SevenNet-l3i5 (machine-learned potential) predicts that ZrCu2Sr2Se5 (#12) (ε_[010] = +3%, uniaxial) has an E_strain of 5.265 meV/atom and a uniaxial normal stress (compression negative) of 2.356 GPa.
GFN1-xTB (tight binding) predicts that 4H-Ag (P63/mmc) (-1% uniaxial strain along [11-20]) has an E_strain of 0.595 meV/atom and a uniaxial normal stress (compression negative) of -1.041 GPa.
PET-MAD-S 1.6 (machine-learned potential) predicts that CdP2 (Pna21) (-1% biaxial strain in the (100) plane) has an E_strain of 1.139 meV/atom and a mean in-plane stress (negative in compression) of -0.825 GPa.
SevenNet-l3i5+D3(BJ) (machine-learned potential) gives C10H14MgN4O8 (#2) (ε_biax = -0.75% in the (001) plane) an E_strain of 0.092 meV/atom and a mean in-plane stress (negative in compression) of -0.206 GPa.
MACE-MPA-0 (machine-learned potential) gives Co6NiTa2V2 (P3m1) (-4.5% biaxial strain in the (0001) plane) an E_strain of 71.93 meV/atom and a mean in-plane stress (negative in compression) of -19.87 GPa.
DFT-PBEsol predicts that MnNi6Zn (P-6m2) (-3.6% uniaxial strain along [1-100]) (remark: doubtful) has an E_strain of 10.94 meV/atom.
SevenNet-l3i5 (machine-learned potential) predicts that TiW2AlC2 (P63/mmc) (+3% biaxial strain in the (0001) plane) has an E_strain of 20.57 meV/atom and a mean in-plane stress (negative in compression) of 8.726 GPa.
PET-OMat-S (machine-learned potential) gives Sc4La4Ge4CN (#65) (ε_[100] = +1.6%, uniaxial) an E_strain of 2.980 meV/atom and a uniaxial normal stress (compression negative) of 2.590 GPa.
SevenNet-0 (machine-learned potential) predicts that Cs3RhF6 (C2/m) (-1% uniaxial strain along [010]) has an E_strain of 0.129 meV/atom and a uniaxial normal stress (compression negative) of -0.188 GPa.
rVV10 predicts that C4H8N10O8 (#2) (ε_biax = -1.5% in the (001) plane) has an E_strain of 0.627 meV/atom and a mean in-plane stress (negative in compression) of -0.636 GPa.
rev-vdW-DF2 predicts that TiBr2Cl (#38) (ε_biax = -1% in the (100) plane) has an E_strain of 0.560 meV/atom and a mean in-plane stress (negative in compression) of -0.292 GPa.
SevenNet-0 (machine-learned potential) gives Mn3B4 (#71) (ε_biax = +2% in the (010) plane) an E_strain of 6.369 meV/atom and a mean in-plane stress (negative in compression) of 6.191 GPa.
MACE-MPA-0 (machine-learned potential) gives theta-tantalum(III) nitride (#187) (ε_biax = -3.6% in the (10-10) plane) an E_strain of 72.99 meV/atom and a mean in-plane stress (negative in compression) of -31.89 GPa.
PET-OMat-S (machine-learned potential) gives Ta2V4FeIr (Pm) (+1% uniaxial strain along [010], other dimensions held) an E_strain of 1.694 meV/atom and a uniaxial normal stress (compression negative) of 3.717 GPa.
MACE-MPA-0 (machine-learned potential) gives Sr2ZrBiO6 (P21/c) (+1.5% uniaxial strain along [010]) an E_strain of 1.578 meV/atom and a uniaxial normal stress (compression negative) of 2.234 GPa.
DFT-r2SCAN gives W3Pd2 (I4/mmm) (+3% biaxial strain in the (110) plane) (remark: doubtful) an E_strain of 8.206 meV/atom.
DFT-PBEsol gives AlGaRh2Fe2Ti2 (#115) (+6.75% shear, axes [100] and [001]) an E_strain of 22.04 meV/atom and a shear stress τ of 8.160 GPa.
DFT-PBEsol predicts that Hg2Zn3S2Te3 (R3m) (+3% uniaxial strain along [1-100]) has an E_strain of 3.245 meV/atom and a uniaxial normal stress (compression negative) of 1.433 GPa.
DFT-PBEsol gives epsilon-iron monosilicide ((110) biaxial strain, ε_∥ = -4.5%, ε_⊥ = 0) an E_strain of 91.72 meV/atom and a mean in-plane stress (negative in compression) of -34.04 GPa.
PET-OMAD-S (machine-learned potential) predicts that Ag2ClI (#156) (ε_[11-20] = +1.5%, uniaxial) has an E_strain of 0.278 meV/atom and a uniaxial normal stress (compression negative) of 0.206 GPa.
r²SCAN+D3(BJ) gives Te3As4 (#166) (ε_[0001] = -1.5%, uniaxial) an E_strain of 0.625 meV/atom and a uniaxial normal stress (compression negative) of -0.492 GPa.
rVV10 gives C10H14O4Pt (#2) (ε_biax = -0.5% in the (001) plane) an E_strain of 0.049 meV/atom and a mean in-plane stress (negative in compression) of -0.165 GPa.
PET-OMat-S (machine-learned potential) predicts that AlRe8Ti3 (#156) (ε_biax = -1.5% in the (0001) plane) has an E_strain of 8.146 meV/atom and a mean in-plane stress (negative in compression) of -5.385 GPa.
PET-OMat-S (machine-learned potential) predicts that Mn2Pt3Co4 (#12) (ε_biax = -3.6% in the (001) plane) has an E_strain of 17.58 meV/atom and a mean in-plane stress (negative in compression) of -6.752 GPa.